Computed values

Compound & Space group & Case & Method & Remark & ΔE_sub [eV] \\
\hline
SeS2 & P1 & Ga substituting for Se (site 1 of 2), 1 in 12 & LDA & doubtful: it relaxed to a cell whose proportions differ from the given one's by over 8% & 0.10 \\
hexagonal InPdPtLa & P-6m2 & Au(Pt) defect, on 1 of 8 sublattice sites & r2SCAN+rVV10 & - & 0.51 \\
tetragonal GaCo2Zr5 & I4/mcm & Zn(Ga) defect, on 1 of 4 sublattice sites & LDA & doubtful: it includes the strain energy of another functional's geometry & 0.89 \\
trigonal Pd3HfTe7Se & P3m1 & Pt(Pd) defect (site 3 of 3), on 1 of 9 sublattice sites & HSE06 & doubtful: it includes the strain energy of another functional's geometry & -0.35 \\
orthorhombic ordered In0.25Ga0.75N & Pmm2 & C(N) defect (next to 2 Ga and 2 In), on 1 of 16 sublattice sites & HSE06 & - & 3.29 \\
Sr2Zn2As3 & C2/m & Hg substituting for Zn (site 1 of 2), 1 in 12 & r2SCAN & - & 0.77 \\
hexagonal NbSe2 & P63/mmc & Cu(Nb) defect (site 2 of 2), on 1 of 12 sublattice sites & MACE-MPA-0 (machine-learned potential) & doubtful: it includes the strain energy of another functional's geometry & 3.30 \\
pyrochlore In2Si2O7 & - & Bi(In) defect, on 1 of 8 sublattice sites & PBEsol & - & 1.60 \\